Relaxed structures from a DFT study of Re on In's site in InP (F-43m)

They can include metastable forms, forms that only their symmetry keeps from distorting, and reference structures, such as a clean host or a free molecule. Many lattices were held, and may come from another functional. Learned potentials proposed many of the starting structures, and made any amorphous part.

A supercell with the defect (107 In, 108 P and 1 Re atoms), relaxed in r2SCAN:
216
Lattice="0 0 17.7201 0 17.7203 0 -17.7203 0 0" pbc="T T T"
Re -17.718 -0.001 0.004
In -11.816 0 0
In -5.904 -0.001 0.001
In -2.913 2.913 0.004
In -8.86 2.952 0
In -11.83 5.891 0
In -5.89 5.89 -0.001
In 0.001 5.904 0
In -14.768 8.86 -0.001
In -8.86 8.86 -0.001
In -2.952 8.86 0
In -11.83 11.83 -0.001
In -5.891 11.83 0
In 0 11.816 0
In -14.808 14.807 0.003
In -8.86 14.768 0
P -16.388 1.33 1.332
P -1.329 16.39 1.332
P -10.337 1.476 1.476
P -4.43 1.475 1.476
P -13.318 4.403 1.469
P -7.381 4.428 1.475
P -1.475 4.43 1.476
P -16.244 7.384 1.476
P -10.344 7.376 1.471
P -4.427 7.381 1.475
P -13.293 10.339 1.475
P -7.376 10.344 1.472
P -1.476 10.337 1.476
P -16.245 13.29 1.476
P -10.339 13.293 1.475
P -4.402 13.318 1.47
P -13.291 16.244 1.475
P -7.384 16.244 1.476
In -2.913 0.003 2.914
In -0.003 2.913 2.913
In -11.819 2.95 2.948
In -14.77 5.902 2.949
In -8.86 5.904 2.95
In -11.816 8.861 2.95
In -5.904 8.86 2.95
In -2.95 11.819 2.949
In -17.717 14.806 2.914
In -5.901 14.771 2.95
In -14.805 17.717 2.915
In -8.86 0 2.952
In -5.904 2.953 2.952
In -2.952 5.904 2.952
In 0 8.86 2.952
In -14.768 11.817 2.952
In -8.861 11.816 2.95
In -11.817 14.768 2.952
P -13.317 1.471 4.403
P -7.381 1.475 4.428
P -1.476 1.475 4.43
P -16.25 4.403 4.401
P -10.341 4.426 4.426
P -4.43 4.43 4.43
P -13.294 7.38 4.426
P -7.384 7.383 4.427
P -1.475 7.381 4.428
P -16.245 10.339 4.428
P -10.337 10.337 4.427
P -4.427 10.341 4.426
P -13.29 13.29 4.43
P -7.38 13.294 4.426
P -1.471 13.317 4.402
P -16.245 16.245 4.43
P -10.339 16.245 4.427
P -4.403 16.25 4.402
In -11.83 0.001 5.89
In -5.891 0 5.89
In 0 0 5.904
In -14.771 2.95 5.901
In -8.86 2.951 5.904
In -2.953 2.953 5.903
In -11.815 5.906 5.905
In -5.907 5.907 5.906
In 0 5.891 5.89
In -14.77 8.861 5.904
In -8.861 8.86 5.904
In -2.951 8.86 5.904
In -11.814 11.814 5.906
In -5.906 11.815 5.905
In 0 11.83 5.89
In -14.768 14.768 5.903
In -8.861 14.77 5.904
In -2.95 14.771 5.901
P -16.244 1.477 7.383
P -10.344 1.472 7.376
P -4.428 1.476 7.381
P -13.294 4.426 7.379
P -7.383 4.427 7.383
P -1.475 4.428 7.381
P -16.248 7.376 7.376
P -10.337 7.383 7.383
P -4.427 7.383 7.383
P -13.293 10.337 7.384
P -7.383 10.337 7.383
P -1.472 10.344 7.376
P -16.245 13.292 7.381
P -10.337 13.293 7.383
P -4.427 13.294 7.379
P -13.293 16.245 7.381
P -7.376 16.248 7.376
P -1.476 16.244 7.383
In -14.768 0 8.859
In -8.86 0 8.86
In -2.952 0 8.859
In -11.816 2.951 8.86
In -5.904 2.951 8.86
In 0 2.953 8.859
In -14.77 5.904 8.86
In -8.86 5.904 8.86
In -2.951 5.904 8.86
In -11.816 8.86 8.86
In -5.904 8.86 8.86
In 0 8.86 8.86
In -14.77 11.817 8.86
In -8.86 11.816 8.86
In -2.951 11.816 8.86
In -11.817 14.77 8.86
In -5.904 14.77 8.86
In 0 14.767 8.859
P -13.293 1.475 10.339
P -7.375 1.472 10.344
P -1.476 1.476 10.337
P -16.245 4.428 10.339
P -10.337 4.427 10.337
P -4.425 4.426 10.341
P -13.293 7.383 10.337
P -7.383 7.382 10.338
P -1.472 7.376 10.344
P -16.248 10.344 10.344
P -10.337 10.337 10.337
P -4.427 10.336 10.337
P -13.294 13.294 10.341
P -7.383 13.293 10.337
P -1.476 13.292 10.339
P -16.244 16.244 10.336
P -10.344 16.249 10.344
P -4.427 16.245 10.339
In -11.83 0 11.83
In -5.89 0.001 11.83
In 0 0 11.816
In -2.949 2.949 11.82
In -14.768 2.953 11.817
In -8.859 2.95 11.816
In -11.813 5.906 11.814
In -5.906 5.905 11.815
In 0 5.89 11.83
In -14.77 8.86 11.816
In -8.86 8.86 11.816
In -2.951 8.859 11.816
In -11.815 11.815 11.814
In -5.907 11.814 11.814
In 0 11.83 11.829
In -14.771 14.771 11.819
In -8.86 14.77 11.816
In -2.953 14.768 11.816
P -16.245 1.475 13.291
P -10.338 1.475 13.292
P -4.4 1.469 13.319
P -13.29 4.43 13.29
P -7.378 4.425 13.295
P -1.469 4.401 13.319
P -16.245 7.381 13.293
P -10.336 7.383 13.293
P -4.425 7.378 13.295
P -13.294 10.341 13.294
P -7.383 10.337 13.293
P -1.475 10.339 13.292
P -16.25 13.319 13.318
P -10.341 13.295 13.294
P -4.43 13.29 13.29
P -7.381 16.245 13.292
P -1.475 16.244 13.29
P -13.319 16.251 13.318
In -14.808 0.003 14.808
In -8.859 0 14.768
In -17.717 2.912 14.808
In -5.899 2.948 14.771
In -11.817 2.952 14.767
In -14.768 5.903 14.767
In -8.859 5.904 14.77
In -2.948 5.9 14.771
In -11.816 8.861 14.769
In -5.904 8.86 14.769
In 0 8.86 14.767
In -14.771 11.82 14.77
In -8.86 11.817 14.769
In -2.953 11.817 14.767
In -11.819 14.772 14.77
In -5.903 14.768 14.767
In -0.003 14.807 14.807
In -2.912 17.717 14.808
P -13.29 1.475 16.244
P -7.383 1.476 16.244
P -16.244 4.43 16.244
P -10.339 4.428 16.244
P -13.292 7.381 16.244
P -7.376 7.376 16.248
P -1.476 7.383 16.244
P -16.244 10.337 16.243
P -10.344 10.344 16.248
P -4.428 10.339 16.245
P -13.318 13.319 16.25
P -7.381 13.293 16.244
P -1.475 13.29 16.244
P -10.337 16.244 16.244
P -4.429 16.244 16.245
P -4.401 4.401 16.25
P -1.328 1.329 16.394
P -16.392 16.391 16.392
In -14.807 2.913 17.717
In -2.912 14.807 17.718
